First-principles data

HSEsol gives the (010) surface of ScZnSn in Pnma (8.6 Å film) an E_vac − EF of 4.33 eV. PBEsol gives a (11-20)-oriented LaRhCuZn surface in R3m (4.3 Å thick layer) an E_vac − EF of 3.91 eV. mBEEF predicts that a (0001)-oriented Mg2PdAl surface in P63/mmc (4.3 Å thick layer) (remark: doubtful) has an E_vac − EF of 2.78 eV. LDA predicts that a 2D slab of WSnS4 in Cm (2L) (remark: doubtful) has an E_vac − EF of 6.11 eV. HSE06 predicts that a (100)-oriented slab of Pd4Au4Ag (approximately 8 Å thick, indexed in the unit cell of the ordered structure) has an E_vac − EF of 5.16 eV. SOGGA gives the (11-20) surface of Co4NiCu in P3m1 (4.9 Å film) an E_vac − EF of 4.47 eV. r2SCAN predicts that a (110)-oriented slab of Au3Sn2Sb (approximately 13 Å thick, indexed in the unit cell of the ordered structure) has an E_vac − EF of 4.46 eV. r²SCAN+SOC predicts that the (101) surface of Au5Ag4Ge in P4/mmm (5.7 Å film) has an E_vac − EF of 4.75 eV. r2SCAN gives a (110) film of TiTaMn (about 11 Å thick, with Hf for the outermost Mn) an E_vac − EF of 4.07 eV. optB86b-vdW predicts that a (110)-oriented Y3Ru2Zn surface in P4/mmm (9.6 Å thick layer) has an E_vac − EF of 3.75 eV. HSE06 gives a (110)-oriented NbNi2Al3 surface in P4/mmm (4.0 Å thick layer) an E_vac − EF of 4.41 eV. LDA gives the (100) surface of Ag8Sn3 in C2/m (13.6 Å film) an E_vac − EF of 4.59 eV. r²SCAN+D3(BJ) predicts that a (110)-oriented Ca2ZnGa6 surface in C2/m (5.0 Å thick layer) has an E_vac − EF of 2.76 eV. LDA predicts that a (10-10)-oriented UHg2 surface in P6/mmm (13.2 Å thick layer) has an E_vac − EF of 4.80 eV. LDA predicts that a (11-20)-oriented SrAl surface in R-3m (4.5 Å thick layer) has an E_vac − EF of 3.05 eV. PBEsol predicts that a (10-10)-oriented CoPt3 surface in R-3m (7.8 Å thick layer) has an E_vac − EF of 5.39 eV.